Calculated properties

surface step BH3* + F* → BH2* + HF* on an Ir(211) slab carrying 12.8 preadsorbed F atoms per nm², 1.09 nm² of surface per periodic cell by RPBE//rev-vdW-DF2 (remark: the layer rearranges into a higher form than its reference, and a lower one may exist) => activation barrier from reactants adsorbed at infinite separation 1.90 eV
reaction Ru(CH2CHCHCH2)(PhEt)* + O* → Ru(PhEt)* + CH2CHCHCH2O* on Ru(10-11), PhEt: ethylbenzene by rev-vdW-DF2 (remark: this method missed its lab check; an adsorbate's ring lies on the surface, and has nearly left its metal; the barrier may be far too high, as the path may not begin at the reactant's lowest pose; an earlier saddle may be higher) => activation barrier from reactants adsorbed at infinite separation 2.25 eV